tetradymite-type Sb2SeTe2, at 4 GPa
functional: vdW-DF3-opt2
softest optical mode frequency at q = 0 (negative if unstable): 54.21 cm^-1

ZrMoN (P4/nmm)
functional: MACE-MPA-0 (machine-learned potential)
softest optical mode frequency at q = 0 (negative if unstable): 121.8 cm^-1

Sn2SiGe3 (P3m1)
functional: HSE06
bulk modulus K: 63 GPa

CuAgZnSiTe4 (I-4, No. 82)
functional: HSE06
calculated lowest direct band-gap energy E_dir: 1.000 eV

TaMn4Ru (F-43m), -1% biaxial strain in the (111) plane
functional: HSE06
softest optical mode frequency at q = 0 (negative if unstable): 154.8 cm^-1

TaAuCu (P-6m2, No. 187)
functional: MACE-MPA-0 (machine-learned potential)
softest optical mode frequency at q = 0 (negative if unstable): 67.45 cm^-1

CsRbBr2F2 (I4mm, No. 107)
functional: HSE06
softest optical mode frequency at q = 0 (negative if unstable): 39.39 cm^-1

LiSrAs (P-6m2, No. 187)
functional: GW (G0W0 from PBEsol)
calculated lowest direct band-gap energy E_dir: 1.499 eV

MgZnSe2 (R3m), -3.6% biaxial strain in the (0001) plane
functional: PBEsol+U
total energy per atom referenced to zero strain: 21.29 meV atom⁻¹
average in-plane stress (tensile positive): -4.064 GPa

Au3B2 (R-3c, No. 167)
functional: HISS+SOC
calculated VBM–CBM gap: 0.00 eV

TaMo (Fd-3m)
functional: LAK
E_f: -0.07 eV atom⁻¹

RaSrSTe (R3m), on the lattice of BaSrSTe
functional: PBEsol
calculated lowest direct band-gap energy E_dir: 1.903 eV

BaLaCuO4 (I4mm, No. 107), biaxial ε_∥ = +2%, (001) plane
functional: MACE-MPA-0 (machine-learned potential)
volume per atom: 14.6 Å3/atom

BaSe2S (P-421m, No. 113)
functional: HISS
calculated VBM–CBM gap: 2.39 eV

Mn2NiPt9 (P-3m1, No. 164), biaxial ε_∥ = +1.6%, (0001) plane
functional: r²SCAN
D(E) averaged from about 0.4 eV below to about 0.4 eV above E_F: 0.829 states/eV per atom
degree of spin polarisation around E_F: -9.72 %
largest local spin magnetic moment μ_spin: 4.163 μ_B
total energy per atom referenced to zero strain: 8.958 meV atom⁻¹
average in-plane stress (tensile positive): 5.715 GPa

Ca4TaNbN6 (C2, No. 5)
functional: mBEEF
remark: doubtful: this method may have relaxed the cell to another structure than the given one
m_e*: 0.69 mₑ

scandium niobate (ScNbO4) (C2/m, No. 12)
functional: HSE06
softest optical mode frequency at q = 0 (negative if unstable): 85.47 cm^-1

Cu2Sb-type manganese aluminum germanide (P4/nmm, No. 129), +2% uniaxial deformation along [001]
functional: HSE06
net magnetic moment μ: 1.19 μB/atom
observed: unstrained MnAlGe (Cu2Sb type, P4/nmm): saturation moment per atom = 0.567 μB (spontaneous moment)

CaMgSn2O6 (Imm2)
functional: PBEsol
θ_D from the mean sound velocity: 519.6 K

AuBO2 (I-42d, No. 122)
functional: PBEsol+D3(BJ)
D(E) averaged from about 0.2 eV below to about 0.2 eV above E_F: 0.428 states/eV per atom

VPd (Pmma), +1.5% uniaxial strain along [100]
functional: MEAM (force field)
volume per atom: 14.4 Å3/atom

WTaGe2Si2 (Amm2, No. 38)
functional: r²SCAN
volume per atom: 14.7 Å3/atom

LiTlS (P3m1, No. 156)
functional: MS1
calculated VBM–CBM gap: 1.49 eV

CoPtSi4 (P4/mmm, No. 123), at 9 GPa
functional: r²SCAN
a: 3.748 Å
unit-cell edge length c: 5.747 Å
crystallographic density D_x: 7.537 g/cc
mean distance to the closest neighbouring atom: 2.307 Å
shortest Pt nearest-neighbour distance: 2.450 Å
largest Pt–ligand distance in the first coordination shell: 2.450 Å

Sn2GeSe3 (P3m1), +0.8% biaxial strain in the (11-20) plane
functional: PBEsol
total energy per atom referenced to zero strain: 0.902 meV atom⁻¹
average in-plane stress (tensile positive): 0.704 GPa

TiMoPtAl5 (Pmm2)
functional: PBEsol
bulk modulus K: 146 GPa

Ti4CoNi7 (P2/m)
functional: PBEsol
remark: doubtful: the cell and its end members may not have kept one structure
excess enthalpy over a mechanical mixture of Fd-3m TiCo2 and Fd-3m TiNi2: -1.144 meV atom⁻¹

SrHfPt (P4/nmm)
functional: r²SCAN
E_f: -0.80 eV atom⁻¹

Rb2Na2ZrS3Se (P1, No. 1)
functional: LDA
E_f: -1.35 eV atom⁻¹

Cu2CaSiS3Se (Cm, No. 8)
functional: GW (G0W0 from PBEsol)
calculated VBM–CBM gap: 2.33 eV

Ta2Pd (Fmmm, No. 69)
functional: PET-OMat-S (machine-learned potential)
E_f: -0.24 eV atom⁻¹

lithium tetraiodoaluminate (LiAlI4) (I-4, No. 82)
functional: HSE06
calculated VBM–CBM gap: 4.71 eV